HSE06 hybrid DFT gives a titanium-for-molybdenum substitution in MoNbCN [P-6m2] (1 in 8) a substitution energy of -1.65 eV. DFT-LDA predicts that an arsenic-for-nitrogen substitution in Ba4N2FBr [R-3m] (1 in 8) (remark: doubtful: it includes the strain energy of another functional's geometry) has a substitution energy of 0.32 eV. SCAN+rVV10 gives a scandium-for-bismuth substitution (6-fold site) in laitakarite (Bi4Se3) (1 in 16) a substitution energy of -3.51 eV. HSE06 hybrid DFT gives a phosphorus-for-nitrogen substitution (site 2 of 4) in Ti3Hf2CN4 [I4mm] (1 in 20) (remark: doubtful: it includes the strain energy of another functional's geometry) a substitution energy of 4.35 eV. DFT (PBEsol) gives a cobalt-for-nickel substitution (site 1 of 2) in Ni-Cu-Al compound Ni2CuAl [I-4m2] (1 in 16) a substitution energy of 0.50 eV. PET-OMat-S (machine-learned potential) gives Pt substituting for Co in MnFe2Co2Ni7 [P4/mmm] (1 in 8) a substitution energy of -0.39 eV. PET-OMAD-S (machine-learned potential) gives a silver-for-copper substitution in V-Cu-Ga compound VCuGa2 [P4/mmm] (1 in 8) a substitution energy of 0.66 eV. OFR2 predicts that P substituting for Ge (site 1 of 8) in SnGe8Si3 [P3m1] (1 in 32) (remark: doubtful: it includes the strain energy of another functional's geometry) has a substitution energy of 0.41 eV.